DFT results

| crystal | case | method | remark | minimum H-Au distance between adsorbate H and surface Au [Å] |
|---|---|---|---|---|
| H adatom on clean Au(111) | adsorbate surface density 0.86 × 10¹⁸ m⁻² | r2SCAN+rVV10 | the real surface's reconstruction is left out | 1.87 |